BaCaCdAsBi(010) slab in Cmc2$_1$, #36, 9.3-Å-thick slab; DFT-HSE06; ionization energy: 2.4 eV
Cd2Hg3S3Se2 in Imm2, (010) surface, 6.3 Å film; SOGGA; ionization energy: 5.3 eV
β-PbO$_2$(100) slab, 10.0-Å-thick slab; DFT-HSE06; ionization energy: 8.6 eV
AgBSe2, Ga substituting for B in a sheet, 1 in 8; DFT-r2SCAN (remark: doubtful); ionization energy: 5.7 eV
Ga3B2NP4 in R3m, (11-20) surface, 3.4 Å film; HISS+SOC; ionization energy: 6.5 eV
Al$_2$S$_2$Se in C2/m, #12, 2D sheet, thickness of 4 layers; r²SCAN+D3(BJ); ionization energy: 6.2 eV
TiCu3O4 in Cm, (010) surface, 5.9 Å film; DFT-HSE06; ionization energy: 6.1 eV
CaPb2O2Cl2, In substituting for Pb in a sheet, 1 in 10; DFT-r2SCAN (remark: doubtful); ionization energy: 5.4 eV